Computed values

According to r²SCAN on HSE06 geometries, Ti on Al's site in wurtzite AlN in P63mc (charge -1, spin 1, about C3v symmetry, nucleus: Al with 4 N at 1.84 to 1.92 Å, 3.22 Å from the atom with the most spin, mean of 3 alike) (remark: the isotropic part lacks core polarization) has an isotropic ²⁷Al HFCC of 3.01 MHz and a ²⁷Al anisotropic hyperfine constant b (A∥ = a + 2b) of -0.28 MHz.